First-principles data

crystal & symmetry & system & method & remark & result \\
\hline
hexagonal MoNiP & P-62m & - & r²SCAN & metallic, and in good metals electrons carry most of the heat & electronic thermal conductivity κe at 300 K estimated using the Wiedemann-Franz law 7.7 W m⁻¹ K⁻¹; K/μ 2.55; vl 6.79 km s⁻¹; shear wave velocity 3.45 km s⁻¹; mean sound velocity vm 3.87 km s⁻¹; Debye temperature (ΘD) 501 K; κph,min 1.4 W m⁻¹ K⁻¹ \\
orthorhombic Y4PdPt3 & Pmm2 & - & r²SCAN & - & theoretical band gap with SOC 0.00 eV \\
monoclinic K2Tl2PtO6 & C2/m & - & r²SCAN & - & average partial charge on potassium by Bader partitioning 0.86 e; average partial charge on thallium by Bader partitioning 1.46 e; average partial charge on platinum by Bader partitioning 1.63 e; average partial charge on oxygen by Bader partitioning -1.04 e \\
monoclinic BaAuZn & C2/m & - & r²SCAN & - & density of states at the Fermi energy 0.58 per eV per atom \\
tetragonal Zn2GaAl9 & P4/mmm & - & r²SCAN & - & E_f 0.0 eV/atom \\
monoclinic TlCu(SeO4)(OH) & P21/m & - & r²SCAN & - & 44 component of the elastic stiffness tensor in Voigt notation 6.5 GPa; 55 component of the elastic stiffness tensor in Voigt notation 16.4 GPa; 66 component of the elastic stiffness tensor in Voigt notation 19.6 GPa; 15 component of the elastic stiffness tensor in Voigt notation 8.9 GPa; 25 component of the elastic stiffness tensor in Voigt notation -0.6 GPa; 35 component of the elastic stiffness tensor in Voigt notation 3.3 GPa \\
rhombohedral Cs4LaAc3Se8 & R-3m & - & r2SCAN+rVV10 & - & 5p-projected electron count per Cs site in the occupied bands 6.0; centre of gravity of the occupied Cs 5p states with respect to the top of the valence band -7.69 eV; 5d-projected electron count per La site in the occupied bands 1.7; 4f-projected electron count per La site in the occupied bands 0.2; centre of gravity of the occupied La 4f states with respect to the top of the valence band -0.45 eV; 6d-projected electron count per Ac site in the occupied bands 1.8 \\
monoclinic magnesium dimolybdate & P21/c & - & GW (G0W0 from r2SCAN) & - & theoretical smallest direct band-gap energy Eg,dir 6.38 eV; quasiparticle residue at the top of the valence band 0.75; quasiparticle residue at the bottom of the conduction band 0.80; theoretical band gap with SOC 6.38 eV; theoretical Eg^dir (with SOC) 6.38 eV \\
monoclinic Ni3Ge4 & C2/m & - & r²SCAN & - & E_f -0.2 eV/atom \\
monoclinic AuCrTe4 & P2/m & - & r2SCAN+rVV10 & - & Cr-site μ_spin magnitude (incl. SOC) 3.14 μ_B \\
tetragonal Mg2In8Bi & P4/mmm & - & r²SCAN & - & plasma frequency ωp 6.62 eV; r.m.s. Fermi speed 10.7 ×10⁵ m/s; ρλ 12.6 ×10⁻¹⁶ Ω m²; lowest plasma frequency ωp 6.59 eV; maximum plasma energy ħω_p 6.67 eV; resistivity–mean free path product along the best axis 12.0 ×10⁻¹⁶ Ω m² \\
TlInICl & R3m & - & r2SCAN+rVV10 & - & energy above the ground-state hull 86 meV/atom; cohesive energy 2.73 eV/atom; ρ_calc 5.53 g/cm3; energy of formation including the spin-orbit interaction -0.743 eV/atom \\
triclinic C15H11IO2S & P-1 & - & r2SCAN + SOC & - & Eg (r2SCAN+SOC) 2.80 eV \\
orthorhombic CaCu3O4 & Cmmm & - & HSE06 & - & theoretical band gap 2.9 eV \\
FePd5Te & P4/mmm & - & r²SCAN & - & elastic shear modulus 49.4 GPa; Young's modulus 133 GPa; Poisson's ratio (μ) 0.35; ρ_calc 10.2 g/cm3; bulk modulus (K) 145 GPa; universal anisotropy index (5G_V/GR + KV/KR − 6) 0.67 \\
LaBi3Ti3O12 & Pc & - & HSE06 & - & theoretical band gap 3.9 eV \\
V2CrRu & Fm-3m & - & r²SCAN & - & intensity reflection coefficient at 450 nm 64 %; intensity reflection coefficient at 550 nm 62 %; intensity reflection coefficient at 633 nm 60 %; intensity reflection coefficient at 650 nm 60 % \\
orthorhombic Ta3Rh4Pd & Pmma & - & r²SCAN & - & E_f -0.5 eV/atom \\
cubic Cs2LiUCl6 & Fm-3m & - & HSE06 & - & largest unsigned sphere-projected magnetic moment among uranium sites 2.71 μ_B \\
orthorhombic Ba3NpN4 & Pmn21 & 237Np Mössbauer spectrum & r²SCAN & - & neptunium isomer shift referenced to NpAl2 -45 mm/s \\
orthorhombic Y3PdCu3 & Imm2 & - & r²SCAN & - & plasma frequency ωp 3.80 eV; r.m.s. Fermi speed 4.05 ×10⁵ m/s; ρλ 15.2 ×10⁻¹⁶ Ω m²; lowest plasma frequency ωp 3.53 eV; maximum plasma energy ħω_p 4.23 eV; resistivity–mean free path product along the best axis 11.9 ×10⁻¹⁶ Ω m² \\
orthorhombic Y2MnS4 & Cmc21 & - & r2SCAN shifted to the HSE06 gap & - & zero-frequency electronic refractive index 2.50; high-frequency relative permittivity 6.23; refractive index at a wavelength of 589 nm 2.65; birefringence in the long-wavelength limit 0.068; birefringence (λ = 589 nm) 0.085; direct absorption onset at α = 1 μm⁻¹ 2.63 eV \\
monoclinic ZnCoO3 & C2/c & - & r2SCAN+U shifted to the HSE06 gap & - & theoretical excess of the optical onset over the energy gap 0.02 eV; direct absorption onset at α = 10 μm⁻¹ 2.31 eV; direct optical absorption coefficient α at λ = 589 nm 2.4 per μm; limiting efficiency of a 0.5-micrometre-thick solar cell based on the direct absorption spectrum 23.5 % \\
orthorhombic Ba2FeAs2 & Ibam & - & r2SCAN+rVV10 & - & E_f -1.0 eV/atom \\
monoclinic CsAuP2S7 & C2/c & - & r2SCAN+rVV10 & - & electron effective mass at 29° from the a axis 2.0 m0; electron effective mass along b 2.8 m0; electron effective mass along [10−1] 5.1 m0 \\
MgHfCoPt & F-43m & - & r2SCAN + SOC & - & magnetocrystalline anisotropy energy per unit volume -4.04 MJ/m³; magnetocrystalline anisotropy (MCA) -1.6 meV per magnetic atom \\
HfTiGe2Sb2 & P4mm & - & r²SCAN & metallic, and in good metals electrons carry most of the heat & K/μ 1.30; vl 5.03 km s⁻¹; shear wave velocity 3.10 km s⁻¹; mean sound velocity vm 3.42 km s⁻¹; Debye temperature (ΘD) 376 K; κph,min 0.85 W m⁻¹ K⁻¹ \\
Ta3V3Rh2 & Pmm2 & - & r²SCAN & - & ħω_p (intraband, unscreened) 3.48 eV; minimum unscreened ħω_p over polarizations 3.37 eV; energy of the lowest-lying plasmon 10.58 eV; LSPR quality factor −ε′/ε″ (λ = 633 nm) 0.16; solar absorptance of an opaque sample 33 %; light transmittance τv of a 10 nm layer 11 % \\
orthorhombic Sb3As & Pmm2 & - & r2SCAN+rVV10 & - & intensity reflection coefficient at 450 nm 75 %; intensity reflection coefficient at 550 nm 74 %; intensity reflection coefficient at 633 nm 71 %; intensity reflection coefficient at 650 nm 71 % \\
trigonal La2MgZn6 & P-3m1 & - & r²SCAN & - & E_f -0.3 eV/atom \\
Rb5TlCl6 & C2/m & - & r2SCAN shifted to the HSE06 gap + SOC & - & zero-frequency electronic refractive index 1.64; high-frequency relative permittivity 2.68; refractive index at a wavelength of 589 nm 1.66; birefringence in the long-wavelength limit 0.000; birefringence (λ = 589 nm) 0.001; Abbe's number 32 \\
triclinic MgIn3Ga & P-1 & - & r²SCAN & - & In 5s partial density of states at the Fermi level per eV per In atom 0.12; In 5p partial density of states at the Fermi level per eV per In atom 0.29; Ga 4s partial density of states at the Fermi level per eV per Ga atom 0.075; Ga 4p partial density of states at the Fermi level per eV per Ga atom 0.35 \\